Computed values

According to DFT (r2SCAN), heavily Ce-doped ZnO (P6₃mc) at a doping level of 8.8×10²⁰ cm⁻³ (2.08% of Zn replaced) (periodic neutral dopants, r2SCAN lattice of the undoped material, dopant site symmetry m, SOC not included) (remark: the same calculation in HSE06 missed its lab check; another form is close in energy, and other methods may prefer it; the relaxation didn't fully converge) has a calculated doped-minus-undoped band gap difference using the host-like band edges of 0.043 eV.